According to r2SCAN meta-GGA, iron diantimonide (space group I4/mcm) has a spectral width of the indefinite-permittivity range of 0.00 eV and a mean imaginary part of the interband dielectric function from 800 to 2500 nm of 52.

At the r2SCAN meta-GGA level, Y4Ga2Ge5 (space group P2/m) shows a spectral width of the indefinite-permittivity range of 0.00 eV and a mean imaginary part of the interband dielectric function from 800 to 2500 nm of 26.

According to r2SCAN+rVV10, La5SnTe4 (space group I4/m) has a spectral width of the indefinite-permittivity range of 0.00 eV and a mean imaginary part of the interband dielectric function from 800 to 2500 nm of 3.3.

According to r2SCAN meta-GGA, LaNi2Ge (space group Pmma) has a spectral width of the indefinite-permittivity range of 0.00 eV and a mean imaginary part of the interband dielectric function from 800 to 2500 nm of 38.

At the r2SCAN meta-GGA level, Zn7Ga3 (space group P-1) shows a spectral width of the indefinite-permittivity range of 0.00 eV and a mean imaginary part of the interband dielectric function from 800 to 2500 nm of 60.

At the r2SCAN+rVV10 level, LiTeI4 (space group Cccm) shows a spectral width of the indefinite-permittivity range of 1.04 eV and a mean imaginary part of the interband dielectric function from 800 to 2500 nm of 4.0.

At the r2SCAN meta-GGA level, Mg4Au2Ga5 (space group P2/m) shows a spectral width of the indefinite-permittivity range of 0.00 eV and a mean imaginary part of the interband dielectric function from 800 to 2500 nm of 71.

At the r2SCAN meta-GGA level, Ba2Au3In4Sb (space group P-4m2) shows a spectral width of the indefinite-permittivity range of 0.00 eV and a mean imaginary part of the interband dielectric function from 800 to 2500 nm of 44.

According to r2SCAN meta-GGA, Ca2Au2Al (space group C2/m) has a spectral width of the indefinite-permittivity range of 0.00 eV and a mean imaginary part of the interband dielectric function from 800 to 2500 nm of 39.

At the r2SCAN meta-GGA level, MgZr5Sb3 (space group P6_3/mcm) shows a spectral width of the indefinite-permittivity range of 0.00 eV and a mean imaginary part of the interband dielectric function from 800 to 2500 nm of 38.

According to r2SCAN meta-GGA, ordered CaPd2Sn0.5Ge1.5 (space group P-4m2) has a spectral width of the indefinite-permittivity range of 0.00 eV and a mean imaginary part of the interband dielectric function from 800 to 2500 nm of 40.

At the r2SCAN meta-GGA level, Ni3Pd2Se8 (space group C2/m) shows a spectral width of the indefinite-permittivity range of 0.00 eV and a mean imaginary part of the interband dielectric function from 800 to 2500 nm of 43.